H-decorated O vacancy near the interface of amorphous HfO$_2$ on amorphous SiO$_2$, 2.7 Å from interface 1 on the amorphous HfO$_2$ side by HISS (remark: one site in one model; a metastable level in HSE06; the passivant doesn't stay bonded at the defect; a nearby site is lower; a lower state of another sort isn't counted; the same calculation in HSE06 missed its lab check) -> +3/+2 trap level above the valence band edge of amorphous HfO$_2$ 4.48 eV
H-decorated O vacancy near the interface of amorphous HfO$_2$ on amorphous Al$_2$O$_3$, 0.1 Å from interface 1 on the amorphous Al$_2$O$_3$ side by TASK (remark: one site in one model; a metastable level in HSE06; the glass itself may hold the carrier; the passivant doesn't stay bonded at the defect; the defect moves or rebonds away from this site; a nearby site is lower; a lower state of another sort isn't counted; includes a wider rearrangement of the stack; its depth differs with its charge; the same calculation in HSE06 missed its lab check) -> +3/+2 trap level above the valence band edge of amorphous HfO$_2$ 5.17 eV